amorphous oxide with a metal composition of In:Ga:Zn = 4:2:3, In atom (neighbours O at 2.06, 2.11, 2.17, 2.20 and 2.29 Å; nearest metal In at 3.18 Å), pristine structure from quench run 5 by LAK ΔSCF on r²SCAN geometries (remark: not checked against measurements; a learned potential made the glass) -> In 3d XPS binding energy shift vs. the mean over In atoms in the defect-free film 0.13 eV
amorphous oxide with a metal composition of In:Ga:Zn = 3:2:1, In atom (neighbours O at 2.10, 2.16, 2.17 and 2.21 Å; H at 1.81 Å; nearest metal In at 3.26 Å; 1.81 Å from the defect) at an O vacancy holding two H (charge 0; as two H on metals; the missing O was bonded to 2 In, 1 Ga and 1 Zn; nearest metals Zn at 1.9 Å, Ga at 2.1 Å, In at 2.5 Å, In at 3.1 Å and In at 3.6 Å) by r²SCAN ΔSCF (remark: not checked against measurements; a learned potential made the glass) -> In 3d XPS binding energy shift vs. the mean over In atoms in the defect-free film -0.22 eV
In2O3 in the amorphous state, In atom (neighbours O at 2.13, 2.13, 2.13, 2.15 and 2.21 Å; nearest metal In at 3.16 Å; 2.47 Å from the defect) at an O vacancy (charge +2; the missing O was bonded to 3 In; nearest metals In at 2.5 Å, In at 2.9 Å, In at 3.2 Å, In at 3.6 Å and In at 3.8 Å) by LAK ΔSCF on r²SCAN geometries (remark: not checked against measurements; a learned potential made the glass; includes a lasting rearrangement of the glass; without the cell's charged background, about 0.2 eV higher per unit of positive charge) -> In 3d XPS binding energy shift vs. the mean over In atoms in the defect-free film 0.41 eV
amorphous oxide with a metal composition of In:Ga:Zn = 1:1:2, In atom (with a share of the trapped electrons; neighbours O at 2.17, 2.18 and 2.28 Å; nearest metal Zn at 2.75 Å; 3.66 Å from the defect) at interstitial H (charge -1; as a hydroxyl; nearest metals Zn at 2.5 Å, Zn at 2.5 Å, Zn at 2.6 Å, Ga at 2.7 Å and In at 2.8 Å) by r²SCAN ΔSCF (remark: not checked against measurements; a learned potential made the glass; metals trap two of the electrons, and in HSE06 such forms are almost never as stable as charge +1; includes a lasting rearrangement of the glass; without the cell's charged background, about 0.2 eV higher per unit of positive charge) -> In 3d XPS binding energy shift vs. the mean over In atoms in the defect-free film 0.01 eV
amorphous InGaZnO4 (cooled at 270 K/ps), In atom (with a share of the trapped electrons; neighbours O at 2.16, 2.20, 2.25 and 2.30 Å; nearest metal Zn at 2.64 Å; 5.22 Å from the defect) at interstitial H (charge -1; as a hydroxyl; nearest metals Ga at 2.5 Å, Ga at 2.6 Å, Zn at 2.6 Å, Ga at 2.8 Å and Zn at 2.9 Å) by LAK ΔSCF on r²SCAN geometries (remark: not checked against measurements; a learned potential made the glass; it may ionize in a larger cell; metals trap two of the electrons, and in HSE06 such forms are almost never as stable as charge +1; without the cell's charged background, about 0.2 eV higher per unit of positive charge) -> In 3d XPS binding energy shift vs. the mean over In atoms in the defect-free film -0.76 eV
amorphous oxide with a metal composition of In:Ga:Zn = 10:1:1, In atom (neighbours O at 2.10, 2.12, 2.18, 2.22, 2.28 and 2.43 Å; nearest metal Zn at 3.14 Å), pristine structure from quench run 3 by LAK ΔSCF on r²SCAN geometries (remark: not checked against measurements; a learned potential made the glass) -> In 3d XPS binding energy shift vs. the mean over In atoms in the defect-free film 0.03 eV
amorphous In-Ga-Zn oxide (In:Ga:Zn = 5:1:6), In atom (neighbours O at 2.04, 2.09, 2.09 and 2.12 Å; nearest metal Zn at 3.02 Å; 2.4 Å from the defect) at an O vacancy (charge +2; the missing O was bonded to 2 In and 2 Zn; nearest metals Zn at 2.0 Å, Zn at 2.4 Å, In at 2.4 Å, In at 2.7 Å and Zn at 3.0 Å) by r²SCAN ΔSCF (remark: not checked against measurements; a learned potential made the glass; without the cell's charged background, about 0.2 eV higher per unit of positive charge) -> In 3d XPS binding energy shift vs. the mean over In atoms in the defect-free film 0.50 eV
amorphous oxide with a metal composition of In:Ga:Zn = 2:1:1, In atom (with a share of the trapped electrons; neighbours O at 2.14, 2.19, 2.22, 2.29 and 2.53 Å; nearest metal Zn at 2.85 Å; 1.84 Å from the defect) at an O vacancy (charge 0; the missing O was bonded to 3 In and 1 Zn; nearest metals In at 1.8 Å, In at 2.0 Å, Zn at 2.1 Å, In at 2.6 Å and Ga at 3.3 Å) by HSE06 ΔSCF on r²SCAN geometries (remark: not checked against measurements; a learned potential made the glass) -> In 3d XPS binding energy shift vs. the mean over In atoms in the defect-free film -0.65 eV
indium gallium oxide (amorphous, 2 In per 1 Ga), In atom (with a share of the trapped electrons; neighbours O at 2.08, 2.10 and 2.12 Å; nearest metal In at 2.90 Å; 3.64 Å from the defect) at interstitial H (charge -1; as a hydroxyl; nearest metals Ga at 2.3 Å, In at 2.6 Å, Ga at 2.7 Å, In at 3.0 Å and Ga at 3.5 Å) by HSE06 ΔSCF on r²SCAN geometries (remark: not checked against measurements; a learned potential made the glass; it may ionize in a larger cell; metals trap two of the electrons, and in HSE06 such forms are almost never as stable as charge +1; includes a lasting rearrangement of the glass; without the cell's charged background, about 0.2 eV higher per unit of positive charge) -> In 3d XPS binding energy shift vs. the mean over In atoms in the defect-free film -1.10 eV
amorphous Al2O3 on amorphous In3GaZn2O8, In atom (bonded to 4 O at 2.04 to 2.12 Å; 3.6 Å from the defect's centre; 4.9 Å into the amorphous In3GaZn2O8 from the interface) at an O vacancy with added 2 H (charge +3; spin moment 1 μB; 1.9 Å into the amorphous In3GaZn2O8 from the interface) in a stack by HSE06 ΔSCF (remark: atoms' shifts narrowly missed their lab check; one small model of the interface; the mean of any spin-split line; includes a wider rearrangement of the stack; the passivant doesn't stay bonded at the defect) -> In 3d core-level shift with respect to the mean binding energy in the interior of a-In3GaZn2O8 without the defect 1.24 eV
amorphous In-Ga-Zn oxide (In:Ga:Zn = 2:1:2), In atom (neighbours O at 2.01, 2.06, 2.16 and 2.22 Å; nearest metal Zn at 3.02 Å; 2.54 Å from the defect) at an O vacancy (charge +2; the missing O was bonded to 3 In; nearest metals In at 2.5 Å, In at 2.5 Å, In at 2.5 Å, In at 3.3 Å and Zn at 3.4 Å) by LAK ΔSCF on r²SCAN geometries (remark: not checked against measurements; a learned potential made the glass; includes a lasting rearrangement of the glass; without the cell's charged background, about 0.2 eV higher per unit of positive charge) -> In 3d XPS binding energy shift vs. the mean over In atoms in the defect-free film 0.71 eV
indium zinc oxide (amorphous, 1 In per 1 Zn), In atom (neighbours O at 2.01, 2.08, 2.27 and 2.28 Å; H at 1.87 Å; nearest metal Zn at 2.99 Å; 1.87 Å from the defect) at an O vacancy holding one H (charge +1; as H on metal; the missing O was bonded to 4 In; nearest metals In at 2.1 Å, In at 2.2 Å, In at 2.2 Å, In at 2.4 Å and Zn at 3.5 Å) by LAK ΔSCF on r²SCAN geometries (remark: not checked against measurements; a learned potential made the glass; without the cell's charged background, about 0.2 eV higher per unit of positive charge) -> In 3d XPS binding energy shift vs. the mean over In atoms in the defect-free film 0.16 eV
amorphous In-Ga oxide (In:Ga = 1:1), In atom (with a share of the trapped electrons; neighbours O at 2.12, 2.34, 2.34, 2.40 and 2.43 Å; nearest metal In at 2.93 Å; 4.24 Å from the defect) at interstitial H (charge -1; as a hydroxyl; nearest metals Ga at 2.5 Å, In at 2.6 Å, Ga at 2.8 Å, In at 3.2 Å and In at 3.3 Å) by LAK ΔSCF on r²SCAN geometries (remark: not checked against measurements; a learned potential made the glass; metals trap two of the electrons, and in HSE06 such forms are almost never as stable as charge +1; without the cell's charged background, about 0.2 eV higher per unit of positive charge) -> In 3d XPS binding energy shift vs. the mean over In atoms in the defect-free film -0.32 eV
amorphous In-Ga-Zn oxide (In:Ga:Zn = 1:3:6), In atom (with a share of the trapped electrons; neighbours O at 2.19, 2.19, 2.25, 2.25 and 2.28 Å; nearest metal Zn at 3.01 Å; 3.05 Å from the defect) at interstitial H (charge -1; as a hydroxyl; nearest metals Ga at 2.3 Å, Zn at 2.4 Å, Zn at 2.7 Å, Zn at 2.8 Å and In at 3.0 Å) by r²SCAN ΔSCF (remark: not checked against measurements; a learned potential made the glass; metals trap two of the electrons, and in HSE06 such forms are almost never as stable as charge +1; without the cell's charged background, about 0.2 eV higher per unit of positive charge) -> In 3d XPS binding energy shift vs. the mean over In atoms in the defect-free film -0.40 eV
amorphous In-Zn oxide (In:Zn = 1:2), In atom (with a share of the trapped electrons; neighbours O at 2.15, 2.16, 2.16, 2.33 and 2.37 Å; nearest metal Zn at 2.76 Å; 2.1 Å from the defect) at an O vacancy (charge 0; the missing O was bonded to 2 In and 2 Zn; nearest metals Zn at 1.7 Å, In at 1.8 Å, In at 2.1 Å, Zn at 2.9 Å and Zn at 3.5 Å) by r²SCAN ΔSCF (remark: not checked against measurements; a learned potential made the glass; it may ionize in a larger cell) -> In 3d XPS binding energy shift vs. the mean over In atoms in the defect-free film -0.22 eV
amorphous HfO2 on an amorphous InGa3Zn2O8 substrate, In atom (bonded to 3 O at 2.11 to 2.24 Å and 1 Zn at 2.76 Å; 1.6 Å from the defect's centre; 1.4 Å into the amorphous InGa3Zn2O8 from the interface) at an O vacancy (charge 0; 2.5 Å into the amorphous InGa3Zn2O8 from the interface) in a stack by r²SCAN ΔSCF on HSE06 geometries (remark: atoms' shifts narrowly missed their lab check; one small model of the interface) -> ΔBE (In 3d, same atom, with defect minus without) 0.17 eV
amorphous Al2O3 on an amorphous InGa3Zn2O8 substrate, In atom (bonded to 5 O at 2.10 to 2.20 Å; 6.7 Å into the amorphous InGa3Zn2O8 from the interface) in a stack by HSE06 ΔSCF (remark: atoms' shifts narrowly missed their lab check; one small model of the interface) -> In 3d XPS peak shift towards higher binding energy from the average position inside the amorphous InGa3Zn2O8 0.07 eV